compound	symmetry	functional	logarithmically averaged phonon energy ħω_log including SOC [meV]	clean-limit London penetration depth with spin-orbit coupling [nm]	superconducting coherence length in the clean limit, including spin-orbit coupling [nm]	relative width of the superconducting gap distribution on the Fermi surface (SOC included) [%]	twice the first moment of the Eliashberg function α²F(ω) with SOC [meV²]
Ta3Sn	Pm-3n	PBEsol	10.5	98	3.0	21	394